Computed values

potassium ruthenium fluoride (K2RuF6) [No. 164] | r2SCAN | N(E) within ~0.2 eV of E_F: 0.585 states/eV per atom | spin polarisation of the electronic states near the Fermi level: -100 % | maximum local spin moment: 1.319 Bohr magnetons
ordered InAs0.5Sb0.5 [No. 31] | PBEsol | volume: 31.0 A^3/atom
sodium scandium selenide (NaScSe2) [No. 194] | HSE06 | calculated band-gap energy: 2.14 eV
Al4GaBP6 [No. 8], +3% uniaxial strain along [010] | PBEsol | calculated minimum direct band gap: 0.942 eV
intermetallic Ti3Sn [No. 63], at 8 GPa | HISS | calculated band-gap energy: 0.00 eV
ErPb2SbO6 [No. 225] | MACE-MPA-0 (machine-learned potential) (remark: without LO-TO splitting) | highest optical phonon frequency at Γ: 761 cm^-1
CrRuIrGa [R3m], +2% uniaxial strain along [1-100], other dimensions held | PBEsol+DMFT | largest screened d-shell local moment in the paramagnetic phase: 2.520 Bohr magnetons | largest instantaneous d-shell magnetic moment: 2.932 Bohr magnetons
rubidium zinc phosphide (RbZn4P3) [No. 166] | MACE-MPA-0 (machine-learned potential) (remark: without LO-TO splitting) | highest optical phonon frequency at Γ: 314 cm^-1
SnRb2Br2I2 [No. 139], on the lattice of Rb2GeBr2I2 | AM05 | calculated minimum direct band gap: 0.553 eV
TiCs2F2Br4 [No. 12] | PBEsol | volume: 31.4 A^3/atom
Nb2CrMn3Ru6 [C2/m] | PBEsol | magnetization M: 1.05 μB per atom
CoCdMgAs2O8 [No. 1], +1.6% biaxial strain in the (001) plane | PBEsol | a: 5.359 Å | b lattice parameter: 5.363 Å | unit cell dimension c: 6.730 Å | density: 4.657 g/cm3 | average distance from each atom to its closest neighbor: 1.794 Å | smallest first-neighbour distance of magnesium: 1.981 Å
zirconium selenide (Zr3Se2) [No. 139] | GFN1-xTB (tight binding) (remark: doubtful: it relaxed to a cell whose proportions differ from the given one's by over 8%) | N(E) within ~0.2 eV of E_F: 3.442 states/eV per atom | Voigt–Reuss–Hill shear modulus: 17.55 GPa | polycrystalline Young's modulus (Hill): 46.24 GPa | elastic constant C11: 75.32 GPa | elastic constant C12: 29.39 GPa | elastic constant C13: 35.75 GPa
bismuth thallium fluoride (BiTlF6) [No. 225], -1.2% uniaxial strain along [001] | HSE06 | electron effective mass: 0.42 m_0
AgLiB2S4 [No. 82], +2.25% shear strain between [110] and [001] | PBEsol+D3(BJ) | electron effective mass: 0.44 m_0
titanium vanadium carbide (Ti3VC3) [No. 63] | GFN1-xTB (tight binding) | bulk modulus B_0: 227 GPa